Calculated properties

Q: What does r2SCAN+rVV10 give for the etch step *Al + *OH + HCl(g) → *Al-Cl + H2O(g) (HCl turning OH into H2O; once the site has reacted with 1 HCl) on α-Al₂O₃ (0001), clean surface (in-plane supercell area: 1.37 nm2)?
A: The r(Al-Cl) at the TS, bond formed is 2.40 Å, the r(O-H) at the TS, bond formed is 1.64 Å, the interatomic Cl-H distance in the activated complex (bond cleaved by the reaction) is 1.38 Å, the O–Al separation at the saddle point (shortest of 3 bonds broken in the reaction) is 1.88 Å, the O–Al separation at the saddle point (longest of 3 bonds broken in the reaction) is 2.59 Å and the lower limit of the imaginary vibrational frequency at the transition state is 129 cm^-1.